r²SCAN+rVV10 gives the reaction GeH4(g) → GeH3* + H* (dissociative adsorption; GeH3 goes to the In atom and H to the P atom) at two bonded surface atoms (bare In and bare P) on adsorbate-free InP(110) (1.47 nm² cell) a formed Ge-In bond length in the final state (FS) of 2.60 Å and a formed H-P bond length in the final state (FS) of 1.42 Å.